Q: What does DFT-PBEsol give for Mo1 N1 Nb1 (P4/nmm, tetragonal)?
A: The phonon-limited resistivity at 300 K is 12 μΩ cm.